NbC (columbium carbide) (space group Fm-3m), titanium interstitial; RPBE on r2SCAN geometries (remark: not checked against measurements; the ideal crystal is unstable in this method); dissolution energy of Ti, referenced to bulk Ti 7.35 eV
cubic Y2O3 (space group Ia-3), interstitial H next to interstitial H, charge -1, spin 1/2, about C3 symmetry, nucleus: O with 4 Y at 2.26 to 2.35 Å and 1 H at 2.40 Å, 2.4 Å from the atom with the most spin, mean of 3 alike; DD-PBE0 on HSE06 geometries (remark: this charge is never the stable one); isotropic ¹⁷O hyperfine constant A_iso -21.4 MHz; A_dip(¹⁷O) (A∥ = A_iso + 2A_dip) -13.0 MHz; ¹⁷O quadrupole coupling constant -1.15 MHz; net unpaired spin inside the atomic Voronoi polyhedron 0.074 electrons
HfZrO4 (space group Pc), F on O's site next to Y on Hf's site, polar orthorhombic phase, Hf and Zr in alternate (001) planes, charge -1, spin 1/2, on the O site with 1 Hf and 2 Zr at a mean 2.11 Å, about C1 symmetry, nucleus: F with 2 Zr at 2.18 to 2.23 Å and 1 Y at 2.32 Å, part of the defect, 2.18 Å from the atom with the most spin; HSE06 hybrid DFT (remark: this charge is never the stable one); net unpaired spin inside the atomic Voronoi polyhedron 0.015 electrons; p-projected spin magnetization within the atom's PAW sphere 0.001 electrons
aqueous conversion of H3PO4 and Si(SiH3)3(NHSiH3) into SiH3(NH2) and Si(SiH3)3(OP(O)(OH)2), 1 M undissociated species in pure water, implicit solvent only; PBE0-D3(BJ)/SMD//B3LYP-D4 (remark: checked against only a few measurements); free-energy change ΔG from reactants to products at 25 °C -21.3 kJ/mol
gas-phase dissociative ionization Pd(OH)(Me-amd) + e⁻ → Pd(OH) + Me-amd⁺ (rearranged) + 2 e⁻, Me-amd: N,N'-dimethylacetamidinato; ωB97M-V//ωB97X-D3(BJ) (remark: not checked against measurements); thermodynamic threshold (T = 0 K) 10.75 eV
zinc-blende GaAs (space group F-43m), Mg on Ga's site next to a vacancy of As, charge +2, atom: Mg with 3 As at 2.49 Å, part of the defect; r2SCAN meta-GGA; Mg Bader charge q (ground state) 1.50 e
non-crystalline In–Ga–Zn oxide with [In]:[Ga]:[Zn] = 2:3:1, O atom (bonded to 1 In and 2 Ga; to 2 In and 2 Ga without the defect; 3.28 Å from the defect) at an O vacancy (charge 0; the missing O was bonded to 1 In, 1 Ga and 2 Zn; nearest metals Ga at 1.3 Å, Zn at 1.8 Å, Zn at 1.9 Å, In at 2.4 Å and In at 3.3 Å); LAK on r2SCAN geometries (remark: such values missed their lab check; a learned potential made the glass; the sign means little, as η is near 1); oxygen-17 quadrupolar coupling C_Q 3.25 MHz
NH2/H-terminated AlN(10-10) (one NH2 on each top-layer Al, one H on each top-layer N), Cl atom (bonded to Si; accepting 2 H bonds from N; one of 2 alike) of intact adsorbed SiCl4, surface coverage 1.08 nm⁻²; PBEsol ΔSCF on r2SCAN+rVV10 geometries (remark: not checked against measurements); Cl 2p3/2 core-level shift (CLS) from the line of Cl bound to Si in gas-phase SiCl4 -4.22 eV